Calculated properties

Ca4GaSb (space group Pnma) / r²SCAN / mean Bader basin volume (Ca) 17.2 Å³ / mean Bader basin volume (Ga) 57.8 Å³ / mean Bader basin volume (Sb) 56.8 Å³
Ba2MgRh2 (space group Immm) / r²SCAN / wavelength (dip in reflectance) 520 nm / reflectance (dip in reflectance) 45 %